AlBa2TeO6 (space group R-3m, #166)
functional: r²SCAN
hole mass (in the ab plane): 1.6 m_e

Ag3Na3P2 (space group R-3m, #166)
functional: r²SCAN
hole mass (in the ab plane): 0.43 m_e
hole mass (along c): 1.5 m_e

VHfCa2O6 (space group C2/m, #12)
functional: r2SCAN+U
hole mass (along b): 5.4 m_e
hole mass (along c): 9.8 m_e

VTiSr3O7 (space group I4mm, #107)
functional: r2SCAN+U
hole mass (in the ab plane): 1.8 m_e

CePb2Cl8 (space group C2/m, #12)
functional: r2SCAN+rVV10
hole mass (at 8° from [10−1]): 1.8 m_e
hole mass (at 30° from [101]): 11 m_e
hole mass (along b): 17 m_e

Sn2SeBrCl (space group P2/c, #13)
functional: r2SCAN+rVV10
hole mass (normal to the bc plane): 0.16 m_e
hole mass (along b): 0.57 m_e
hole mass (along c): 0.68 m_e

BH3Se (space group Pmc21)
functional: r2SCAN+rVV10
hole mass (along c): 0.83 m_e
hole mass (along a): 3.0 m_e
hole mass (along b): 29 m_e

Ag3Pr2CsTe5 (space group Cmcm, #63)
functional: r2SCAN+rVV10
hole mass (along a): 0.19 m_e
hole mass (along c): 0.64 m_e
hole mass (along b): 1.3 m_e

W2NiLa2Ra2O12 (space group R-3m, #166)
functional: r2SCAN+U
hole mass (in the ab plane): 1.4 m_e
hole mass (along c): 32 m_e

ZnSnP4O12 (space group C2/c)
functional: r²SCAN
hole mass (at 6° from c): 1.2 m_e
hole mass (along b): 1.7 m_e
hole mass (at 6° from the normal to the bc plane): 2.2 m_e

Y3TeI7 (space group P3m1, #156)
functional: r2SCAN+rVV10
hole mass (in the ab plane): 3.2 m_e
hole mass (along c): 0.55 m_e

CrHgSbCl6 (space group P312, #149)
functional: r2SCAN+U+rVV10
hole mass (in the ab plane): 3.4 m_e
hole mass (along c): 4.9 m_e

PdLiF4 (space group P2_1/c, #14)
functional: r²SCAN
hole mass (along b): 9.6 m_e
hole mass (at 8° from c): 23 m_e

MoTeS (space group R3m)
functional: r2SCAN+rVV10
hole mass (in the ab plane): 0.81 m_e
hole mass (along c): 1.6 m_e

Fe10OF19 (space group Amm2, #38)
functional: r2SCAN+U
hole mass (along b): 31 m_e

GaLa2KO5 (space group I4/mcm, #140)
functional: r²SCAN
hole mass (in the ab plane): 2.0 m_e
hole mass (along c): 2.0 m_e